rev-vdW-DF2 predicts that HCOOH* dissociation to HCOO* and H* on the Ru(0001) surface at a Cp precoverage of 1.9 nm⁻² (1.59 nm² surface supercell) (remark: this method missed its lab check on clean surfaces' barriers; the clean surface's cell may differ in width) has a ΔEa,app (covered − clean), with gas-phase reference states of -0.10 eV.
r2SCAN+rVV10//rev-vdW-DF2 gives the surface reaction Rh(acac)3(ads) → Rh(acac)2(ads) + acac(ads) on Rh(211) at an initial O coverage of 5.6 nm⁻² (1.78 nm² cell, acac: acetylacetonate) (remark: the same calculation in rev-vdW-DF2 missed its lab check on clean surfaces' barriers; DFT didn't follow the whole path; the slab's lower magnetic state isn't used; the clean surface's value is doubtful; it binds differently on the clean surface) a ΔEa,app (covered − clean), with gas-phase reference states of 1.78 eV.
optB88-vdW//rev-vdW-DF2 predicts that the reaction CH3OH* → CH2OH* + H* on Mo(110) precovered with 1.7 C6H6 per nm² (1.75 nm² cell) (remark: the same calculation in rev-vdW-DF2 missed its lab check on clean surfaces' barriers; the clean surface's cell may differ in width) has a ΔEa,app (covered − clean), with gas-phase reference states of 0.04 eV.
RPBE//rev-vdW-DF2 gives CH3CH2I* dissociation to CH3CHI* and H* on the Ir(111) surface at a Cp precoverage of 1.9 nm⁻² (1.61 nm² surface supercell) (remark: the layer has a lower arrangement that the search missed; the clean surface's cell may differ in width; further bonds break past the saddle) a ΔEa,app (covered − clean), with gas-phase reference states of 0.68 eV.